Computed values

bare CoSi2(111), ending in a Si-Co-Si trilayer, surface Si atom (bonded to 3 Co and 2 Si, and to N of the adsorbate; 0.1 Å above the adsorbate-free surface's top heavy atom; one of 2 alike) beside intact adsorbed Zr(NEtMe)4, coverage 0.91 per nm² by r2SCAN+rVV10 => shortest bond length Si-Co 2.27 Å, longest bond length Si-Co 2.28 Å, shortest bond length Si-Si 2.59 Å, longest bond length Si-Si 2.61 Å, bond length Si-N (to the adsorbate) 1.87 Å